LDA predicts that BaCaO8Pt3 [R3m] has a me* of 1.91 m0. PBEsol gives ordered Hf0.2Zr0.8O2 [I4/mmm] ((001)-plane biaxial strain: -2.25%) a me* of 0.68 m0. PBEsol predicts that wurtzite FH4N ((0001)-plane biaxial strain: +0.5%) has a me* of 0.55 m0. GLLB-SC gives ordered Ge0.25Si0.75 [P2/m] a me* of 0.27 m0. PBEsol+D3 predicts that InAl3P2As2 [Pmm2] has a me* of 0.32 m0. PBE gives WO3 (tungsten trioxide) [P-421m] (+2.4% (001) biaxial strain, out-of-plane dimension fixed) (remark: doubtful) a me* of 0.48 m0. When unstrained WO3 (P21/c) is measured, the electron mass is 0.9 m_e (298 K, approximate value). GLLB-SC predicts that Cd4MgS6Zn [P3m1] has a me* of 0.21 m0. PBEsol gives ScYAl2N4 [P2/m] (remark: doubtful) a me* of 0.34 m0. PBEsol predicts that Cs2HgF4 [I4/mmm] (at 2 GPa) has a me* of 0.58 m0. r2SCAN predicts that ordered Hg0.2Zn0.8Se0.8Te0.2 [Imm2] ((001)-plane biaxial strain: -2.4%) has a me* of 0.09 m0. PBEsol predicts that AlTaO4 (aluminum tantalate) [Cmc21] (remark: doubtful) has a me* of 2.17 m0. PBEsol gives ordered HfPtS3.5Se0.5 [Cm] a me* of 0.41 m0. revPBE gives a two-dimensional crystal of PbSSeSn (under an in-plane biaxial strain of -1.5%) (remark: doubtful) a me* of 0.16 m0. LDA predicts that ordered GaP0.4As0.4Sb0.2 [Imm2] has a me* of 0.05 m0. GFN1-xTB (tight binding) gives W4S7Se [P3m1] (+1% biaxial strain in the (0001) plane, other dimensions held) a me* of 0.57 m0. PBE gives CaLa2O6Ti [P21/c] a me* of 1.75 m0. PBE predicts that HfZrGe2O8 [Pmmm] (+2% biaxial strain in the (001) plane) has a me* of 0.23 m0. PBE gives CaGe2O5 [P-1] (-1.5% uniaxial strain along [010]) a me* of 0.34 m0. PBE predicts that ordered SnS1.25Se0.75 [R3m] ((0001)-plane biaxial strain: +0.8%) has a me* of 0.35 m0. BLYP+D3(BJ) gives NaCl-type magnesium telluride a me* of 0.20 m0. LDA gives HfGeSi2O8 [I-4m2] (on the lattice of HfSnSi2O8) a me* of 0.32 m0. PBEsol gives BaHf2O6Pb [P4/mmm] ((001)-plane biaxial strain: -0.8%) a me* of 0.64 m0. optB86b-vdW gives BaMgOTe [R3m] a me* of 0.23 m0. LDA predicts that Pb3STe2 [I4/mmm] ((001)-plane biaxial strain: +1.6%) has a me* of 0.15 m0.